Computed values

crystal & space group & system & functional & remark & result \\
\hline
near-interface Mo_Al in an a-Al2O3/a-InGaZnO4 stack & - & 0.6 Å from interface 2 in a-Al2O3, coordinated by 4 O & TASK & one site in one model; includes a wider rearrangement of the stack; not converged with the cell's size; an unsure charge correction; the same calculation in HSE06 missed its lab check & U_eff (q = +2) 0.01 eV \\
a-In-Ga-O (cation ratio In:Ga = 1:2) & - & Ga atom (with a share of the trapped electrons; neighbours O at 1.82, 1.88 and 1.90 Å; nearest metal In at 2.58 Å; 1.65 Å from the defect) at an O vacancy with one H 3.6 Å away (charge -1; as H on metal; the missing O was bonded to 1 In and 2 Ga; the metals nearest to the vacant site are In at 1.5 Å, Ga at 1.7 Å, In at 2.5 Å, Ga at 3.0 Å and Ga at 3.3 Å) & LAK ΔSCF on r²SCAN geometries & not checked against measurements; a learned potential made the glass; metals trap two of the electrons, and in HSE06 such forms are almost never as stable as charge +1; without the cell's charged background, about 0.2 eV higher per unit of positive charge & ΔEB(Ga 2p) with respect to the pristine-film Ga average -0.96 eV \\
near-interface O vacancy in a-SiO2/β-Ga2O3(-201) & - & 6.1 Å into the β-Ga2O3 from interface 1, total charge 0, reaction: the O vacancy + H2 → 2 H on its cations & RPBE & one path at one site in one model; the H2 is bound to the site; not checked against measurements & backward barrier 1.17 eV \\
gas-phase ligand metathesis of allyl(cyclopentadienyl)nickel with BCl3 giving chloro(cyclopentadienyl)nickel and BCl2CH2CHCH2 & - & - & r²SCAN-D4//ωB97X-D3(BJ) & not checked against measurements & H(TS) − H(separated reactants) at 298 K on the triplet (S = 1) surface 89.3 kJ/mol \\
H/Si(100)-(2×1) with H-Si-Si-H dimers & - & etch step (*Si)2(*SiH)SiH + HCl(g) → (*Si)2SiHCl + *SiH2 (HCl breaking the Si-Si dimer bond; doped with P; P in place of a subsurface Si, two bonds from the site), cell area 1.18 nm² & transition-state theory on HSE06-D3(BJ)//r²SCAN+rVV10 & r2SCAN+rVV10 missed its lab check on barriers; a state is metallic, and so sensitive to the k-mesh; for very heavy doping, and the dopant's effect is uncertain by about 0.1 eV; its electronic state is in doubt & base-10 logarithm of the first-order rate constant in s⁻¹ for reaction of the adsorbed reactant at 25 °C -9.4; base-10 logarithm of the first-order rate constant in s⁻¹ for reaction of the adsorbed reactant at 250 °C 0.1 \\
otherwise clean InN(11-20) surface & - & reaction CH3* → CH2* + H* (decomposition of an adsorbed fragment; the group's H moves to a surface N atom that is three or more bonds from its site, and its C atom bonds to a surface In atom that is two bonds from its site) at two bonded surface atoms (In-CH3 and N-H), 1.40 nm² supercell & RPBE//r²SCAN+rVV10 & r2SCAN+rVV10 missed its lab check on barriers & activation barrier 1.42 eV; reverse activation barrier Ea(rev) 0.52 eV \\
α-gallium sesquioxide & - & point defect Cl_O, direction-averaged, q = +1, n_def = 1e20 cm⁻³, carrier-phonon scattering not included & r²SCAN + T-matrix and Boltzmann transport & this method missed its lab check on dopants that give free carriers; the defect's scattering is probably a little low & lattice contribution to thermal conductivity at 300 K including boundary scattering with Lb = 20 nm 5.50 W/m·K; lattice contribution to thermal conductivity at 300 K including boundary scattering with Lb = 100 nm 8.39 W/m·K; lattice contribution to thermal conductivity at 300 K including boundary scattering with Lb = 1000 nm 12.4 W/m·K \\
adsorbed PH3 → adsorbed PH2 + adsorbed H on θ-CuAl2(101) with Al/Cu termination & - & - & harmonic transition-state theory on rev-vdW-DF2 & this method missed its lab check on barriers & log10(kf/s⁻¹) at 200 °C 6.1; log10(kf/s⁻¹) at 300 °C 7.3; log10(kf/s⁻¹) at 400 °C 8.1; log10 of the reverse rate constant in s⁻¹ at 300 °C, per site at unit coverages 3.4; log10 of the reaction probability per gas-surface collision at 300 °C -3.6 \\
Ni dopant at a symmetric tilt grain boundary in bcc Mo (Σ17, boundary plane (530), rotation axis [001]) & - & 1.15 solutes per nm² of boundary & PBEsol & the same calculation in r2SCAN missed its lab check & solute segregation energy from its most stable site in bulk Mo to the most favourable segregation site (negative for exothermic segregation) -1.16 eV \\
interstitial hydrogen in amorphous indium gallium tin oxide (In:Ga:Sn = 4:1:1) & - & model 4 (155 atoms/cell) & r²SCAN + transition-state theory & a learned potential made the glass; not checked against measurements & H/D isotope effect on diffusivity (DH/DD) at 100 °C 3.1; H/D isotope effect on diffusivity (DH/DD) at 200 °C 2.1; H/D isotope effect on diffusivity (DH/DD) at 300 °C 1.8; H/D isotope effect on diffusivity (DH/DD) at 400 °C 1.6 \\
clean Al(111) surface & - & W atom (bonded to 5 Cl, and to 4 Al of the surface) of intact adsorbed WCl5, at a coverage of 0.91/nm² & PBEsol ΔSCF on r²SCAN+rVV10 geometries & its lab check passed, but had no case like this; may be in another magnetic state; its calibration, in a metal, may not carry over; less sure for a transition metal in a compound & W 4f7/2 binding energy (referenced to the Fermi level, calibrated to one measured line) 31.55 eV \\
ZrSi2 & Cmcm & Ir on Zr's site & r²SCAN & - & partial charge on iridium from Bader analysis -1.97 e; local magnetic moment on Ir 0 Bohr magnetons; Ω_rel -2.1 Å^3; nearest Ir–Si separation 2.36 Å \\
Ruddlesden-Popper Sr4Ti3O10 in which potassium occupies 2 of the Sr sites and tantalum occupies 2 of the Ti sites in each 2-formula-unit cell & - & lowest-energy ordering found, relaxed to zero stress, SG C2, in-plane axes of the ideal Ruddlesden-Popper cell labeled a ≤ b & PBEsol on r²SCAN+rVV10 geometries & not checked against measurements; the Ruddlesden-Popper cell can't hold tilts that may lower it & avg. K Born effective charge (BEC, aa component) 1.11 e; mean K BEC along b 1.11 e; average dynamical effective charge of potassium in the c direction 1.51 e; avg. Sr Born effective charge (BEC, aa component) 2.50 e; mean Sr BEC along b 2.50 e; average dynamical effective charge of strontium in the c direction 2.55 e \\
hafnium zirconate (HfZrO4) & Pc & Va_O-Mg_Hf, O site, 2 Hf + 1 Zr neighbours at a mean 2.11 Å, net moment 1 μB at charge -1 and 0 μB at charge -2, metastable form at charge -2 & HISS & the host also self-traps holes; such values missed their lab check & vertical emission energy for radiative hole capture at charge state -2 4.44 eV; vertical optical ionization energy, hole to the valence band, initial charge state -1 6.42 eV \\
gas-phase formation of Ta(CH3CH2O)(CH3)3Cl and HCl from Ta(CH3)3Cl2 and CH3CH2OH by protonolysis & - & - & transition-state theory with Eckart tunneling on PBE0-D3(BJ)//ωB97X-D3(BJ) & the same calculation in ωB97M-V missed its lab check on rates & log10 of the high-pressure-limit rate constant (cm³ molecule⁻¹ s⁻¹) at 100 °C -17.4; log10 of the high-pressure-limit rate constant (cm³ molecule⁻¹ s⁻¹) at 200 °C -16.9; log10 of the high-pressure-limit rate constant (cm³ molecule⁻¹ s⁻¹) at 300 °C -16.5; log10 of the high-pressure-limit rate constant (cm³ molecule⁻¹ s⁻¹) at 400 °C -16.2 \\
wurtzite-structure GaN with 8.33% of its cation sites occupied by In & - & biaxially strained (-1%) (0001) film, single Ga44In4N48 SQS, coherent polarization reversal through the layered hexagonal phase & r²SCAN+rVV10 & this method missed its lab check; real films switch at far lower fields & intrinsic coercive field from the maximum slope of the switching path, forward 48.9 MV/cm; intrinsic coercive field for backward switching, from the steepest slope of the energy path 48.8 MV/cm \\